Calculated properties

BaSr3Zn8Al2Sn6 (Fmm2); PET-MAD-S 1.6 (machine-learned potential); bulk modulus K: 51 GPa
Sc$_4$Y$_4$As$_4$BiSb$_3$ (No. 160); PBEsol; bulk modulus K: 76 GPa
tantalum niobium nickel silicide Ta$_3$NbNi$_4$Si$_4$ (No. 6); SevenNet-l3i5 (machine-learned potential); bulk modulus K: 210 GPa
Zr$_8$N$_2$O (No. 12); MACE-MPA-0 (machine-learned potential); bulk modulus K: 137 GPa
Sc$_3$AuAl$_2$ intermetallic (No. 123); r2SCAN; bulk modulus K: 91 GPa
SrSc$_4$Zn$_5$ intermetallic (No. 123); PET-OMat-S (machine-learned potential); bulk modulus K: 60 GPa
Al2BP2As (I-4m2); PBEsol; bulk modulus K: 97 GPa
In$_3$GaP$_2$Sb$_2$ (No. 38); PET-MAD-S 1.6+D3(BJ) (machine-learned potential); bulk modulus K: 56 GPa
Co4Pt6Ni2Cu3Au (P1); MACE-MPA-0 (machine-learned potential); bulk modulus K: 201 GPa
AgPd3Zn2Si4 (C2); PET-OMAD-S (machine-learned potential); bulk modulus K: 122 GPa
Ga3Al2As3PSb (C2); MACE-MPA-0+D3(BJ) (machine-learned potential); bulk modulus K: 76 GPa
WMoSSe$_3$ (No. 26); rVV10; bulk modulus K: 52 GPa
NbSe$_2$IBr (No. 2); MACE-MPA-0+D3(BJ) (machine-learned potential); bulk modulus K: 35 GPa
ScPt$_3$Al$_2$ intermetallic (No. 194); PBEsol; bulk modulus K: 173 GPa
Sc8AlInBi2N4 (Imm2); PET-OMAD-S (machine-learned potential); bulk modulus K: 105 GPa
MgTa$_2$Se$_3$S (No. 31); PBEsol; bulk modulus K: 82 GPa
ZrAuCu$_2$Ni$_2$ intermetallic (No. 44); EAM (force field); bulk modulus K: 155 GPa
LaCN$_2$Cl (No. 11); r2SCAN; bulk modulus K: 83 GPa
copper silver oxide CuAg$_3$O$_4$ (No. 69); SevenNet-0 (machine-learned potential); bulk modulus K: 98 GPa
LiBaBiICl$_5$ (No. 1); SevenNet-l3i5 (machine-learned potential); bulk modulus K: 20 GPa
ordered Pb$_4$Se$_{2.5}$S$_{0.5}$ (No. 12); SevenNet-l3i5 (machine-learned potential); bulk modulus K: 31 GPa
Zr4TiC5 (I4/mmm); PBEsol; bulk modulus K: 239 GPa
Pd$_2$AgZn$_6$ intermetallic (No. 189); SevenNet-0 (machine-learned potential); bulk modulus K: 91 GPa
Ba$_3$CaTe$_2$Se$_2$ (No. 65); PET-MAD-S 1.6 (machine-learned potential); bulk modulus K: 36 GPa